Calculated properties

crystal  space group  case  functional  remark  result
Mo2VSi3C6  P3m1  +2% uniaxial deformation along [1-100]  mBEEF  -  density of states within about 0.4 eV of the Fermi energy 0.296 states/eV per atom; E(ε) − E(0) 4.060 meV/atom; tension-positive uniaxial stress 5.848 GPa
AuCrTe4  P2/m  -  r2SCAN  -  density of states within about 0.4 eV of the Fermi energy 0.291 states/eV per atom; maximum spin magnetic moment on a single atom 3.123 μB
Zr4S5Se2Te  P3m1  -  HSEsol  doubtful: the average over energy may be far from the value at the Fermi level itself, and can even change the other way  density of states within about 0.4 eV of the Fermi energy 0.277 states/eV per atom
W5Mo7  P2/m  -1% biaxial strain in the (001) plane  PBEsol  doubtful  density of states within about 0.4 eV of the Fermi energy 0.557 states/eV per atom
Nb2SSeTe2  P3m1  +0.5% biaxial strain in the (0001) plane  rVV10  -  density of states within about 0.4 eV of the Fermi energy 0.783 states/eV per atom; E(ε) − E(0) 0.598 meV/atom; average of the two in-plane principal stresses (tension taken as positive) 0.720 GPa
NbSeS  Pm  -  LAK  -  density of states within about 0.4 eV of the Fermi energy 0.554 states/eV per atom
V2TiWO8  Cm  -  r2SCAN  -  density of states within about 0.4 eV of the Fermi energy 0.240 states/eV per atom; spin polarisation near the Fermi level 71.21 %; maximum spin magnetic moment on a single atom 1.893 μB
Cu2HgGeS4  Ama2  -  MGGAC  -  density of states within about 0.4 eV of the Fermi energy 0.332 states/eV per atom
C10H4Bi2S2  P2_1/c  biaxial ε_∥ = +1%, (001) plane  r2SCAN+D3(BJ)+SOC  -  density of states within about 0.4 eV of the Fermi energy 0.094 states/eV per atom
BiRuO3  Pm-3m  same cell size and shape as CrBiO3  PBEsol  -  density of states within about 0.4 eV of the Fermi energy 0.749 states/eV per atom
TaW2ReS8  Cm  +2% uniaxial strain along [001]  rev-vdW-DF2  -  density of states within about 0.4 eV of the Fermi energy 0.376 states/eV per atom; E(ε) − E(0) 4.144 meV/atom; tension-positive uniaxial stress 3.690 GPa
Pt5Pd4Fe4  I4/m  -  PBEsol  -  density of states within about 0.4 eV of the Fermi energy 0.853 states/eV per atom; spin polarisation near the Fermi level -36.41 %; maximum spin magnetic moment on a single atom 3.141 μB